Na3TaSe2S2 [Fmm2] was studied in r2SCAN+rVV10, where its electron effective mass equals 1.70 m_e. Within DFT (r2SCAN), KTb2CuS4 [Cmcm] is found to have an electron effective mass of 0.65 m_e. Within r2SCAN+rVV10, C10H8Cl2N8Zn [Cc] is found to have an electron effective mass of 9.50 m_e. Cs2ZrTe3O12 [R-3m] was studied in DFT (r2SCAN), where its electron effective mass equals 0.50 m_e. C16H12CdO5 [P2/c] was studied in r2SCAN+rVV10, where its electron effective mass equals 3.40 m_e. Within r2SCAN+U, CmVO3 [Pnma] is found to have an electron effective mass of 3.50 m_e. Within DFT (r2SCAN), Rb2NbF7 [C2/c] is found to have an electron effective mass of 31.00 m_e. Within DFT (r2SCAN), FrGa(SeO4)2 [C2/m] is found to have an electron effective mass of 0.54 m_e. TlYBeF6 [P2_1/m] was studied in DFT (r2SCAN), where its electron effective mass equals 0.98 m_e. Within r2SCAN+rVV10, Na2BiInCl6 [R3] is found to have an electron effective mass of 2.60 m_e. AgBiCl4 [C2/c] was studied in r2SCAN+rVV10, where its electron effective mass equals 1.90 m_e. LiY2MoO6 [P2_1/c] was studied in r2SCAN+U, where its electron effective mass equals 2.40 m_e. Cs2ThAt6 [Fm-3m] was studied in r2SCAN+rVV10, where its electron effective mass equals 3.00 m_e. Within r2SCAN+rVV10, C12H22N10O8 [P-1] is found to have an electron effective mass of 2.30 m_e. Within DFT (r2SCAN), NaSc(CN2)2 [Pbcn] is found to have an electron effective mass of 2.70 m_e. Na2NiMnO4 [P2/m] was studied in r2SCAN+U, where its electron effective mass equals 1.50 m_e. RbBS2 [R-3c] was studied in r2SCAN+rVV10, where its electron effective mass equals 3.10 m_e. Na2Y2UTe6 [C2/m] was studied in r2SCAN+rVV10, where its electron effective mass equals 4.60 m_e. Within DFT (r2SCAN), Rb2CdHf3O8 [R3m] is found to have an electron effective mass of 0.48 m_e. Li2MnSnS4 [Pna2_1] was studied in DFT (r2SCAN), where its electron effective mass equals 1.40 m_e. Tl3NdTm2Se6 [C2/m] was studied in r2SCAN+rVV10, where its electron effective mass equals 0.76 m_e. Within r2SCAN+rVV10, K3TaPo2Se2 [Fmm2] is found to have an electron effective mass of 1.10 m_e. Within r2SCAN+rVV10, TlCdClF2 [P4mm] is found to have an electron effective mass of 0.58 m_e. Y6OsO12 [R-3] was studied in DFT (r2SCAN), where its electron effective mass equals 6.70 m_e.